Computed values

O dangling bond (backed by one Si) with F in place of the O near the interface of SiO2 on Si(001) (model 3), distance from interface 1 into the amorphous SiO2: 5.4 Å by r²SCAN (remark: one site in one model; shallow levels aren't counted) -> stable defect charge state q from VBM to CBM of Si 0.00 e